| formula | system | theory | remark | quadrupole coupling C_Q of ¹⁷O [MHz] | field-gradient asymmetry η |
|---|---|---|---|---|---|
| a-InGaZnO<sub>4</sub> | O atom (neighbours Zn at 2.03 Å (which has 5 O), In at 2.16 Å (5 O), Zn at 2.17 Å (5 O), In at 2.27 Å (5 O); 2.69 Å from the defect) at interstitial H (charge -1; as H on metal; nearest metals In at 1.9 Å, In at 2.0 Å, Zn at 3.3 Å, Zn at 3.3 Å and Ga at 3.3 Å) | HSE06 on r2SCAN geometries | such values missed their lab check; a learned potential made the glass; usually not the lowest form at this charge | 4.77 | 0.13 |